ωB97X-D3(BJ) run on gaseous AlCl2(OEt)⁺, doublet, cation of: dichloro(ethoxo)aluminium finished: Al–Cl distance (center to ligand) = 2.027 angstrom, aluminum–oxygen distance = 1.831 angstrom, angle Cl-Al-Cl = 140 deg, Cl-Al-O bond angle = 110 deg
ωB97X-V run on intermediate in the gas-phase exchange of ligands between MoOCl₄ and AlH₃ to give MoH(O)Cl₃ and AlH₂Cl, singlet state, after bond formation but before bond cleavage finished: Al–Cl distance (bond formed in the reaction) = 2.20 angstrom, aluminum-chlorine bond order from Mayer analysis for the bond that the reaction forms = 0.79
ωB97X-D3(BJ) run on encounter complex for gas-phase conversion of MoOCl₃ and AlH₃ into MoH(O)Cl₂ and AlH₂Cl by ligand exchange, total electron spin 1/2 finished: Al–Cl distance (bond formed in the reaction) = 3.91 angstrom, aluminum-chlorine bond order from Mayer analysis for the bond that the reaction forms = 0.00
ωB97X-D3(BJ) run on gas-phase protolysis Al(CH3CH(CH3)O)(CH3)2 + HCl → Al(CH3)2Cl + CH3CH(CH3)OH finished: new Al–Cl bond length in the first product = 2.11 angstrom, Mayer bond order (MBO) of the newly formed Al–Cl bond in the first product = 1.14, Hirshfeld stockholder charge on the first product's aluminum atom = 0.58 e, length of the newly formed H–O bond in the second product = 0.96 angstrom, H–O Mayer bond order in the second product (new bond) = 0.98
ωB97X-D3(BJ) run on pre-reactive complex for gas-phase ligand exchange between AlCl₃ and SiH₃N(CH₃)₂ to give Al(N(CH₃)₂)Cl₂ and SiH₃Cl, singlet spin state finished: interatomic distance R(Al-Cl) for the bond cleaved during the reaction = 2.12 angstrom, MBO(Al–Cl) for the bond broken during the reaction = 1.10, interatomic distance R(Si-N) for the bond cleaved during the reaction = 1.81 angstrom, MBO(Si–N) for the bond broken during the reaction = 0.85, Al–N distance (bond formed in the reaction) = 1.98 angstrom, aluminum-nitrogen bond order from Mayer analysis for the bond that the reaction forms = 0.62
ωB97X-D3(BJ) run on intermediate in the gas-phase exchange of ligands between RuCl₂(CO)₃ and AlH₃ to give RuHCl(CO)₃ and AlH₂Cl, singlet state, after bond formation but before bond cleavage finished: Al–Cl distance (bond formed in the reaction) = 2.23 angstrom, aluminum-chlorine bond order from Mayer analysis for the bond that the reaction forms = 0.72
ωB97X-D3(BJ) run on the product complex of the gas-phase ligand exchange BCl3 + AlH(CH3)2 → BHCl2 + Al(CH3)2Cl, singlet finished: Al–Cl distance (bond formed in the reaction) = 2.31 angstrom, aluminum-chlorine bond order from Mayer analysis for the bond that the reaction forms = 0.59
ωB97X-D3(BJ) run on encounter complex for gas-phase conversion of SnCl₄ and Al(C₂H₅)₃ into Sn(C₂H₅)Cl₃ and Al(C₂H₅)₂Cl by ligand exchange, singlet spin state finished: Al–Cl distance (bond formed in the reaction) = 2.68 angstrom, aluminum-chlorine bond order from Mayer analysis for the bond that the reaction forms = 0.22
ωB97X-D3(BJ) run on VCl₄ + Al(CH₃)₃ → V(CH₃)Cl₃ + Al(CH₃)₂Cl TS (ligand exchange, gas phase), reaction path with 2S+1 = 2 finished: forming Al–Cl bond length = 2.53 angstrom, MBO of the forming Al–Cl bond = 0.28
ωB97X-D3(BJ) run on the gas-phase protolysis Al(CH3)2Cl + (CH3)2NNH2 → Al(CH3N(CH3)NH)(CH3)2 + HCl finished: internuclear separation of the reacting Al–Cl bond in the first reactant = 2.11 angstrom, Mayer bond order of the reacting Al-Cl bond in the first reactant = 1.14, Al Hirshfeld charge (first reactant) = 0.58 e, length of the reacting H–N bond in the second reactant = 1.01 angstrom, Mayer bond order of the reacting H-N bond in the second reactant = 0.99
ωB97X-D3(BJ) run on reactant complex of the gas-phase ligand exchange Co(tmeda)Cl2 + AlH3 → CoH(tmeda)Cl + AlH2Cl, quartet; tmeda: tetramethylethylenediamine finished: Al–Cl distance (bond formed in the reaction) = 2.35 angstrom, aluminum-chlorine bond order from Mayer analysis for the bond that the reaction forms = 0.56
ωB97X-D3(BJ) run on saddle point for the gas-phase Al(CH₃)₂Cl + SiH₄ → Al(SiH₃)(CH₃)₂ + HCl silylation reaction, singlet PES finished: Al-Cl distance (breaking bond) = 2.48 angstrom, Al-Cl Mayer bond order (breaking bond) = 0.46, H-Si distance (breaking bond) = 2.12 angstrom, H-Si Mayer bond order (breaking bond) = 0.20, forming Al–Si bond length = 2.53 angstrom, MBO of the forming Al–Si bond = 0.66
ωB97X-D3(BJ) run on SiHCl₃ + Al(C₂H₅)₃ → SiHCl₂CH₂CH₃ + Al(C₂H₅)₂Cl TS (ligand exchange, gas phase), singlet PES finished: forming Al–Cl bond length = 2.26 angstrom, MBO of the forming Al–Cl bond = 0.65
ωB97X-D3(BJ) run on the product complex of the gas-phase ligand exchange WCl6 + Al(CH3)3 → W(CH3)Cl5 + Al(CH3)2Cl, singlet finished: Al–Cl distance (bond formed in the reaction) = 2.16 angstrom, aluminum-chlorine bond order from Mayer analysis for the bond that the reaction forms = 1.00
ωB97X-D3(BJ) run on product adduct in the gas-phase ligand-exchange reaction of AlCl₃ with Zn(C₂H₅)₂ to give Al(C₂H₅)Cl₂ and Zn(C₂H₅)Cl, singlet spin state finished: interatomic distance R(Al-Cl) for the bond cleaved during the reaction = 2.27 angstrom, MBO(Al–Cl) for the bond broken during the reaction = 0.66, interatomic distance R(Zn-C) for the bond cleaved during the reaction = 4.46 angstrom, MBO(Zn–C) for the bond broken during the reaction = 0.00, Al–C distance (bond formed in the reaction) = 1.93 angstrom, aluminum-carbon bond order from Mayer analysis for the bond that the reaction forms = 1.07
ωB97X-D3(BJ) run on intermediate in the gas-phase exchange of ligands between Al(CH₃)₂Cl and Al(C₂H₅)₃ to give Al(C₂H₅)(CH₃)₂ and Al(C₂H₅)₂Cl, singlet state, after bond formation but before bond cleavage finished: Al–Cl distance (bond formed in the reaction) = 2.31 angstrom, aluminum-chlorine bond order from Mayer analysis for the bond that the reaction forms = 0.59
ωB97X-D3(BJ) run on an intermediate of the gas-phase ligand exchange RhCl3 + Al(C2H5)3 → Rh(C2H5)Cl2 + Al(C2H5)2Cl, singlet, with both the old and the new bonds finished: Al–Cl distance (bond formed in the reaction) = 2.18 angstrom, aluminum-chlorine bond order from Mayer analysis for the bond that the reaction forms = 0.82
ωB97X-D3(BJ) run on AlCl₃ + SiH₂ → Al(SiH₂Cl)Cl₂ (insertion, gas phase) finished: internuclear separation of the reacting Al–Cl bond in the first reactant = 2.07 angstrom, Mayer bond order of the reacting Al-Cl bond in the first reactant = 1.27, Al Hirshfeld charge (first reactant) = 0.54 e
ωB97X-D3(BJ) run on gaseous AlClBr⁺, singlet, cation of: bromochloroaluminium finished: aluminum–chlorine distance = 1.996 angstrom, aluminum–bromine distance = 2.136 angstrom, Br-Al-Cl bond angle = 180 deg
ωB97X-D3(BJ) run on gaseous AlCl2⁺, singlet, cation of: aluminium dichloride finished: Al–Cl distance (center to ligand) = 1.993 angstrom, angle Cl-Al-Cl = 180 deg
ωB97X-D3(BJ) run on encounter complex for gas-phase conversion of RhCl(CO)₂ and Al(C₂H₅)₃ into Rh(C₂H₅)(CO)₂ and Al(C₂H₅)₂Cl by ligand exchange, singlet spin state finished: Al–Cl distance (bond formed in the reaction) = 3.40 angstrom, aluminum-chlorine bond order from Mayer analysis for the bond that the reaction forms = 0.00
ωB97X-D3(BJ) run on gas-phase formation of Al(OOH)Cl₂ and HCl from AlCl₃ and H₂O₂ by protonolysis finished: internuclear separation of the reacting Al–Cl bond in the first reactant = 2.07 angstrom, Mayer bond order of the reacting Al-Cl bond in the first reactant = 1.27, Al Hirshfeld charge (first reactant) = 0.54 e, length of the reacting H–O bond in the second reactant = 0.97 angstrom, Mayer bond order of the reacting H-O bond in the second reactant = 0.98
ωB97X-D3(BJ) run on gaseous AlCl2(OH)⁺, doublet, cation of: dichloro(hydroxo)aluminium finished: Al–Cl distance (center to ligand) = 2.121 angstrom, aluminum–oxygen distance = 1.613 angstrom, angle Cl-Al-Cl = 80 deg, smallest Cl–Al–O bond angle = 136 deg, largest chlorine–aluminum–oxygen bond angle = 145 deg
ωB97X-D3(BJ) run on encounter complex for gas-phase conversion of CrO₂Cl₂ and AlH₃ into CrH(O)₂Cl and AlH₂Cl by ligand exchange, singlet spin state finished: Al–Cl distance (bond formed in the reaction) = 4.67 angstrom, aluminum-chlorine bond order from Mayer analysis for the bond that the reaction forms = 0.00